Computed values

When a C atom (in C5H7O2, which has no bond to the surface; bonded to 3 H and C; one of 2 alike) of reacted acetylacetone (enol) (split into C5H7O2 (with no bond to the surface) and H (on N)) on β-Si3N4(10-10) with 4.5 NH2 and 4.5 NH per nm² (coverage 0.76 per nm²) is calculated with HSE06 ΔSCF on r2SCAN+rVV10 geometries (remark: not checked against measurements; other products may be lower), the core-level C 1s binding-energy shift relative to C bonded to 3 H and C in gaseous Hacac, a mean over 2 such atoms is -1.82 eV.

We ran r2SCAN meta-GGA on a carbon-on-oxygen substitution in ferroelectric orthorhombic HfO₂ (charge +2, at a 4-fold site of O, C1 symmetry) and found that its mean C–O distance (defect C to 2 O neighbours) is 1.498 Å and its total magnetic moment (spin contribution) is 0 μ_B.

We ran r2SCAN on HSE06 geometries on Ta on Hf's site next to interstitial H in HfZrO4 (Pc) (polar orthorhombic phase, Hf and Zr in alternate (001) planes, charge +1, spin 1/2, about C1 symmetry, nucleus: O with 1 Ta at 2.05 Å, 1 Zr at 2.15 Å, 1 Hf at 2.17 Å and 1 H at 2.18 Å, 2.05 Å from the atom with the most spin) (remark: this charge is never the stable one) and found that its e²qQ/h for ¹⁷O is 2.37 MHz and its N↑ − N↓ in the atom's Voronoi cell is 0.036 electrons.

When an O atom (bonded to 3 Ga; 3.05 Å from the defect) at interstitial H (charge -1; as a hydroxyl; nearest metals Ga at 2.4 Å, Ga at 2.4 Å, Ga at 2.9 Å, Ga at 3.3 Å and Ga at 3.4 Å) in amorphous Ga2O3 is calculated with HSE06 on r2SCAN geometries (remark: such values missed their lab check; a learned potential made the glass; metals trap two of the electrons; includes a lasting rearrangement of the glass), the C_Q(¹⁷O) is 5.82 MHz.

When the addition of H₂O to aqueous [B(C₂H₄NO₂)(OH)₂] with loss of H⁺ to form [B(C₂H₄NO₂)(OH)₃]⁻ (ligand, in any protonation state: glycinate) is calculated with ωB97M-V/SMD//B3LYP-D4 with 12 explicit outer waters plus a DLPNO-CCSD(T) correction found without them (remark: the same calculation in ωB97M-V/SMD missed its lab check; the method's mean absolute error on like measurements is 1.9 log units), the pK_a at 25 °C is 8.0.

When the band of the Si-O stretch of O bonded to C and Si (mixed with the symmetric Si-O stretch of O bonded to two Si; O-C stretch of CH3 bonded to O; 2 modes per cell) at the reacting site after the step O-H* + Si(nPr)(OMe)3 → O-Si(OMe)3* + C3H8 on amorphous SiO₂ with a surface OH density of 4.1 nm⁻² (1.5 nm² cell) is calculated with DFT (PBEsol) (remark: not checked against measurements; one small patch, and a learned potential made the glass; the product may have lower forms; rough, from few k-points), the total in-plane IR intensity per cell (both components added) is 420 km/mol.

When Ru on Al's site in alpha-Al2O3 (R-3c) (charge -2, spin 1/2, about C1 symmetry, nucleus: O with 3 Al at 1.79 to 1.95 Å and 1 Ru at 2.14 Å, 2.14 Å from the atom with the most spin, mean of 2 alike) is calculated with r2SCAN on HSE06 geometries (remark: this charge is never the stable one), the e²qQ/h for ¹⁷O is 2.19 MHz and the N↑ − N↓ in the atom's Voronoi cell is 0.004 electrons.

When Ti-doped 4H-SiC (P6₃mc, 1.56% of Si sites substituted, 7.6×10²⁰ cm⁻³) (periodic array of neutral dopants, site beside 4 C (quasi-cubic), at the undoped r2SCAN lattice, site symmetry 3m, no spin-orbit coupling) is calculated with TASK on r2SCAN geometries (remark: not checked against measurements; another form is close in energy, and other methods may prefer it), the Ē_d − E_V of the lowest Ti d level in the CB is 3.20 eV, the E_min(Ti d, CB) − E_VBM is 3.02 eV, the upper band edge of the lowest Ti d-like conduction-band state above the valence band maximum is 3.59 eV, the percent occupancy of the lowest Ti d resonant level in the conduction band is 0.0 % and the PDOS weight on Ti of the lowest Ti-d conduction-band level is 66 %.

When interstitial H in amorphous In2O3 (in cells of 150 atoms) (150-atom sample no. 3) is calculated with DD-PBE0 + transition-state theory with r2SCAN prefactors (remark: a learned potential made the glass; the activation energy is too high, to judge by measurements on In-Ga-Zn oxides), the Arrhenius activation energy of the defect diffusivity (q = +1, 100–400 °C) is 1.10 eV and the Arrhenius pre-exponential of the diffusivity as log10(D_0 in cm²/s), q = +1, T = 100–400 °C is -2.7.

We ran HSE06 hybrid DFT on a gallium-on-silicon substitution next to a chlorine-on-carbon substitution in 4H-SiC (4H polytype, charge +1, spin 1/2, on the hexagonal site of C and the hexagonal site of Si, about Cs symmetry, nucleus: Si with 4 C at 1.89 to 1.91 Å and 1 Si at 2.63 Å, 2.63 Å from the atom with the most spin) (remark: the isotropic part lacks core polarization) and found that its ²⁹Si HFC A_xx (principal value of smallest magnitude) is 1.94 MHz, its intermediate-magnitude principal value of the ²⁹Si hyperfine tensor is 5.79 MHz and its ²⁹Si principal hyperfine coupling constant of largest magnitude is 5.82 MHz.

When a surface Ga atom (bonded to 2 As, and to O of the adsorbate; 0.5 Å below the adsorbate-free surface's top heavy atom) beside reacted H2O2 (split into H2O (on Ga) and O (on As and Ga)) on bare GaAs(110) (coverage 0.74 per nm²) is calculated with HSE06 ΔSCF on r2SCAN+rVV10 geometries (remark: its lab check passed, but had no case like this; its calibration, in a metal, may not carry over; other products may be lower), the Ga 2p3/2 BE (vs. E_vac of the adsorbate-free surface, one-point calibration to experiment) is 1122.36 eV.

We ran r2SCAN meta-GGA on missing O atom with H added, near the boundary of amorphous ZrO₂ on amorphous Al₂O₃ (0.9 Å into the amorphous Al2O3 from interface 1) (remark: one site in one model; the passivant doesn't stay bonded at the defect; its depth differs with its charge; this method missed its lab check) and found that its O–H bond length in charge state +3 is 0.969 Å, its O-H stretch harmonic vibrational frequency in the +3 charge state is 3711 cm-1, its anharmonic O–H stretch-mode frequency at charge state +3 is 3542 cm-1, its harmonic O–deuterium stretch wavenumber, q = +3 is 2702 cm-1 and its anharmonically corrected O-D stretch wavenumber for charge state +3 is 2611 cm-1.

We ran DFT (PBEsol) on one adsorbed Cl atom on an Mo(211) substrate (remark: the same calculation in r2SCAN+rVV10 missed its lab check on barriers) and found that its E_d (hopping, easiest direction) is 0.516 eV and its surface migration energy by the hopping mechanism, second easiest direction is 0.630 eV.

When a single tungsten adatom on the silicon (100)-(2×1) surface with one chlorine atom bonded to every dimer atom (including any reaction with the surface) is calculated with r2SCAN+rVV10 (remark: this method missed its lab check; an atom lies within the surface; it reacts with the surface, and a lower structure may well be missing), the binding energy relative to the free atom (positive = bound) is 5.11 eV.

We ran r2SCAN on r2SCAN+rVV10 geometries on a surface Zn atom (bonded to 3 O, and to N of the adsorbate; 1.0 Å below the adsorbate-free surface's top heavy atom) beside intact adsorbed HfCp(NMe2)3 on hydroxylated wurtzite ZnO(0001) with a bridging OH density of 5.6 × 10¹⁴ cm⁻² (coverage 0.92 per nm²) (remark: the slab has an unscreened polarization field; partly dissociated, with a bond stretched by over 18%; a bond of the surface opens; less sure, as electrons probably drifted into a level that the hole pulls down) and found that its Bader charge on Zn in the core-hole state, including the charge of the hole is 1.81 e.

When an O atom (bonded to 2 In and 2 Zn; 2.76 Å from the defect) at interstitial H (charge +1; as a hydroxyl; nearest metals Zn at 2.4 Å, In at 2.5 Å, In at 2.6 Å, In at 2.7 Å and In at 3.0 Å) in In-Ga-Zn oxide (amorphous, 5:1:6 metal atomic ratio) is calculated with LAK on r2SCAN geometries (remark: such values missed their lab check; a learned potential made the glass; the structure isn't a minimum in HSE06), the C_Q(¹⁷O) is -1.73 MHz.

When a Zn atom (neighbours O at 2.01, 2.06, 2.13 and 2.21 Å; H at 1.64 Å; nearest metal Ga at 2.86 Å; 1.64 Å from the defect) at an O vacancy with one H 2.9 Å away (charge -1; as H on metal; the missing O was bonded to 2 In, 1 Ga and 1 Zn; the metals nearest to the vacant site are Ga at 1.4 Å, In at 2.0 Å, In at 2.2 Å, Zn at 2.4 Å and Ga at 3.2 Å) in In-Ga-Zn oxide (amorphous, 3:1:1 metal atomic ratio) is calculated with r2SCAN meta-GGA (remark: not checked against measurements; a learned potential made the glass; the structure isn't a minimum in HSE06; it may ionize in a larger cell; metals trap two of the electrons, and in HSE06 such forms are almost never as stable as charge +1; without the cell's charged background, about 0.2 eV higher per unit of positive charge; with the core hole its sign may differ), the ΔE_B(Zn 1s, initial state) with respect to the pristine-film Zn average is 0.46 eV and the initial-state Zn 1s core-level shift (CLS) from the same atom's binding energy in the pristine structure is 0.18 eV.

When a lithium interstitial in InAs (charge +1) is calculated with PBEsol (partly with r2SCAN force constants) + T-matrix (remark: not checked against measurements; the defect's scattering is probably a little low; a charged defect's resonance can depend on the cell's size; the host's gap nearly or wholly closes in this functional), the lowest resonant phonon-scattering frequency, sharp or broad, from the scattering phase shifts is 2.2 THz.

We ran r2SCAN meta-GGA on an O atom (bonded to 2 In and 1 Ga at 1.83 to 2.17 Å) in amorphous In-Ga oxide (In:Ga = 1:1) (defect-free, quenched sample 7) (remark: such values missed their lab check; a learned potential made the glass; the sign means little, as η is near 1) and found that its C_Q(¹⁷O) is 4.43 MHz and its asymmetry parameter of the nuclear quadrupole interaction is 0.93.